Computed values

| crystal | space group | case | method | remark | result |
|---|---|---|---|---|---|
| adsorbate-free monoclinic HfO2(001) surface | - | ordered monolayer of the thiol C11H24OS (R-SH → RS* + H*, R = 11-hydroxyundecyl, H* on a surface anion) | rev-vdW-DF2 | this kind of calculation missed its lab check; at one density or more, includes a rearrangement of the surface | packing density with the lowest energy per molecule (out of 2.53 and 3.79) 3.79 molecules/nm² |
| AlH3(N(CH3)3) adsorbed on Al-terminated θ-CuAl2(001) precovered with 1.1 acac per nm² | - | 1.83 nm² cell, acac: acetylacetonate | r2SCAN+rVV10//rev-vdW-DF2 | the same calculation in rev-vdW-DF2 missed its lab check on clean surfaces | adsorption energy (negative if bound) -1.86 eV |
| hydrolysis of the Si-Si bond in SiH(OH)2-SiH3 (a cluster model of silicon) in aqueous solution | - | extra explicit H2O: 3, medium: pure water, mechanism: direct with no adduct | LC-ωPBE-D3(BJ)/SMD//B3LYP-D4 | this method missed its lab check; in ωB97M-V/SMD it lies below a neighboring minimum, so is no barrier from that side | Gibbs energy of the second transition state relative to the separated reactants (2 H transfers, 25 °C) 76.6 kJ/mol |
| breakdown of CHNH2 already adsorbed on platinum (111) into NH2* and CH* | - | - | RPBE//rev-vdW-DF2 | not checked against measurements | reaction energy (each species adsorbed separately) -0.04 eV |
| interstitial H in amorphous In-Sn-Zn oxide (In:Sn:Zn = 3:1:2) | - | charge +1, as a hydroxyl whose O is bonded to Zn at 2.10 Å, In at 2.23 Å, Sn at 2.28 Å, with the next O 2.22 Å from H | r²SCAN | a learned potential made the glass; this method's wavenumbers just missed their lab check | harmonic O-H stretch wavenumber 3538 cm-1; O-H bond length 0.978 Å; Bader charge of H 0.61 e |
| amorphous HfO2 on amorphous In2O3 | - | added F atom (bonded to 1 Hf at 2.09 Å and 2 In at 2.29 to 2.31 Å; 0.3 Å into the amorphous In2O3 from the interface) at an O vacancy with added 2 F (charge 0; 0.8 Å into the amorphous In2O3 from the interface) in a stack | HSE06 ΔSCF | atoms' shifts narrowly missed their lab check; one small model of the interface | core-level F 1s binding energy (from the valence band maximum of amorphous In2O3, calibrated to one measured line) 682.12 eV |
| the reaction CH3CH* → CH3C* + H* on Al-terminated Al3Ta(110) | - | - | harmonic transition-state theory on optB88-vdW//rev-vdW-DF2 | the same calculation in rev-vdW-DF2 missed its lab check on barriers | log10 of the forward rate constant in s⁻¹ (200 °C) 4.4; log10 of the forward rate constant in s⁻¹ (300 °C) 5.9; log10 of the forward rate constant in s⁻¹ (400 °C) 7.0; log10 of the backward rate constant in s⁻¹ (300 °C, per site at unit coverages) 10.1 |
| vanadium–barium neutral-atom pair in isolation | - | lowest of the calculated electronic states | scalar-relativistic r2SCAN | - | energy of the next electron configuration found above the lowest (1 Å apart) 0.38 eV; energy of the next electron configuration found above the lowest (1.1 Å apart) 0.36 eV; energy of the next electron configuration found above the lowest (1.3 Å apart) 0.03 eV; energy of the next electron configuration found above the lowest (1.4 Å apart) 0.24 eV; energy of the next electron configuration found above the lowest (1.5 Å apart) 0.53 eV; energy of the next electron configuration found above the lowest (1.6 Å apart) 0.32 eV |
| ScSi | Cmcm, #63 | missing Si atom (V_Si) | RPBE | the same calculation in r2SCAN missed its lab check on diffusion in compounds | effective formation energy (stoichiometric crystal at 300 °C) 1.94 eV |
| amorphous indium-zinc oxide (1:1 In:Zn) | - | H atom (neighbours Zn at 1.77 Å (which has 4 O), In at 1.84 Å (4 O); nearest O at 2.38 and 2.39 Å) at an O vacancy holding one H (charge 0; as H on metal; the missing O was bonded to 2 In and 2 Zn; nearest metals In at 2.0 Å, Zn at 2.1 Å, In at 2.2 Å, Zn at 2.3 Å and Zn at 3.0 Å) | HSE06 on r2SCAN geometries | a learned potential made the glass; it may ionize in a larger cell; this form is never the stable one in HSE06 | net s spin on the atom (in its PAW sphere) 0.004 electrons |
| reaction Zn(N(CH3)2)(C2H5)* → Zn(C2H5)* + N(CH3)2* on Mo(110) | - | - | harmonic transition-state theory on RPBE//rev-vdW-DF2 | only an estimate, as no saddle converged | log10 of the forward rate constant in s⁻¹ (200 °C) 9.7; log10 of the forward rate constant in s⁻¹ (300 °C) 10.1; log10 of the forward rate constant in s⁻¹ (400 °C) 10.4; log10 of the backward rate constant in s⁻¹ (300 °C, per site at unit coverages) 6.4; log10 of the reaction probability per collision from the gas (300 °C) 0.0 |
| defect-free Si-O bonding site near the interface of an a-SiO2 film on a-InGaZnO4 (model 2) | - | 2.1 Å into the amorphous SiO2 from interface 1, total charge 0, reaction: Si-O + a free H atom → Si• + H-O | r²SCAN | one path at one site in one model; an end point may not be fully relaxed; a higher saddle may be missing; more than one step, with one saddle converged; the path dips below its end; not checked against measurements | reverse barrier 0.42 eV |
| elementary step CH2C(O)CHCHCHCH* + * → CHCHCHCHC(CH)O* + H* on Ir(211) | - | - | r2SCAN+rVV10//rev-vdW-DF2 | the same calculation in rev-vdW-DF2 missed its lab check | activation barrier from the adsorbed reactant 0.56 eV |
| bare NiAl(110) | - | N atom (bonded to H and 2 C, and to Al of the surface) of intact adsorbed HNMe2, coverage 1.08 per nm² | RPBE ΔSCF on r2SCAN+rVV10 geometries | its lab check passed, but had no case like this | core-level N 1s binding energy (from the Fermi level, calibrated to one measured line) 400.33 eV |
| SiHCl adsorbed on Cu(111) | - | - | r2SCAN+rVV10//rev-vdW-DF2 | the same calculation in rev-vdW-DF2 missed its lab check | formation energy (against SiH4(g), HCl(g) and H2(g)) -1.28 eV |
| dissociation of adsorbed SiHBr3 into SiHBr2* and Br* on Si-terminated TaSi2(10-12) | - | - | harmonic transition-state theory on RPBE//rev-vdW-DF2 | a lower path, on which other bonds change too, may exist; the reactant is unbound in this method, so this means little | log10 of the forward rate constant in s⁻¹ (200 °C) 8.1; log10 of the forward rate constant in s⁻¹ (300 °C) 8.8; log10 of the forward rate constant in s⁻¹ (400 °C) 9.4 |